We ran RPBE//rev-vdW-DF2 on the reaction Mo(N(CH3)2)4* + H* → Mo(N(CH3)2)3* + HN(CH3)2* on Mo(111) (remark: this method puts whole depositions too far uphill) and found that its ΔE_rxn (species adsorbed separately) is -3.09 eV.

We ran RPBE//rev-vdW-DF2 on the surface dissociation step NCCN(ad) → 2 CN(ad) on ruthenium(10-15) (remark: not checked against measurements) and found that its ΔE_rxn (species adsorbed separately) is -2.02 eV.